DFT results

Mg2Cu (space group Fm-3m), on the lattice of Mg2Ni
functional: rVV10
density of states within about 0.2 eV of the Fermi level: 0.451 states/eV per atom
mean Fermi velocity: 9.637 10⁵ m/s

tetragonal Ca₂MgPd₄Ga₃ (space group P4̄m2)
functional: BLYP
density of states within about 0.2 eV of the Fermi level: 0.441 states/eV per atom

cubic YWF₆ (space group Fm3̄m), +1% equibiaxial strain in (001)
functional: LDA
density of states within about 0.2 eV of the Fermi level: 1.646 states/eV per atom

UCuAs2 (space group P4/nmm)
functional: r2SCAN
density of states within about 0.2 eV of the Fermi level: 0.619 states/eV per atom
spin polarisation near the Fermi level: 71.26 %
largest spin moment on one atom: 2.255 μB